Simulation summary

## monoclinic AgCdInPo3 [Cm]
r²SCAN+rVV10 results
formation enthalpy: -0.18 eV per atom

## rhombohedral SnV6O12 [R-3]
r2SCAN results
formation enthalpy: -2.48 eV per atom

## post-perovskite CaPtO3
r2SCAN results
formation enthalpy: -1.80 eV per atom

## AuGeTe [Pmn21]
r2SCAN results
formation enthalpy: -0.04 eV per atom